Computed values

When KScO2 (R-3m) is calculated with r2SCAN+rVV10, the energy of formation is -3.1 eV per atom.
When KNi₂Al₂Ge₂SbO₁₂ (P1̄) is calculated with r2SCAN+U, the energy of formation is -2.2 eV per atom.
When MoCoNi₂ (Pmmn) is calculated with r2SCAN meta-GGA, the energy of formation is 0.0 eV per atom.
When ZnTiN₂ (Pna2₁) is calculated with r2SCAN+rVV10, the energy of formation is -1.1 eV per atom.